Crystal & Symmetry & System & Method & Remark & Result \\
\hline
InTa$_{4}$Te$_{4}$Se$_{4}$ & F$\bar{4}$3m, no. 216 & (001) facet, 16.5 Å film & r²SCAN & - & work function φ 4.85 eV \\
ZrCu$_{2}$P$_{2}$ & P$\bar{3}$m1, no. 164 & (0001) facet, 6.1 Å film & revPBE & doubtful & work function φ 4.29 eV \\
ZrNi4As2 & P42/mnm & (001) surface, 7.4 Å film & PET-OMat-S (machine-learned potential) & - & specific surface energy 1.59 J/m^2 \\
MoTiN$_{2}$ & P$\bar{3}$m1, no. 164 & (10$\bar{1}$0) facet, 5.0 Å film & SevenNet-l3i5 (machine-learned potential) & - & specific surface energy 1.07 J/m^2 \\
InBiAsSb & R3m, no. 160 & - & PBE & - & volume 28.7 Å3/atom \\
RuVN & I$\bar{4}$m2, no. 119 & - & r²SCAN & - & density of states within about 0.4 eV of the Fermi energy 0.792 states/eV per atom \\
Ca$_{3}$PI$_{3}$ & I4$_{1}$32, no. 214 & Se replacing I, 1 in 12 & MACE-MPA-0 (machine-learned potential) & - & substitution energy 0.36 eV \\
Al$_{3}$NPSb & Cm, no. 8 & - & r²SCAN & - & density of states within about 0.2 eV of the Fermi energy 0.131 states/eV per atom \\